DFT results

We ran PBE+D3(BJ) on an ultrathin sheet of rhombohedral MoS₂ (2-layer slab) and found that its mean distance to the nearest neighbour is 2.401 Å, its height between the outermost atoms is 9.155 Å and its mean spacing of the layers is 6.022 Å.
When a neutral vacant Ge site in C₂GeSi₂Sn [Cm, #8] (36-atom supercell, referenced to the pure elements) is calculated with PET-MAD-S 1.6 (machine-learned potential), the formation energy is 1.11 eV.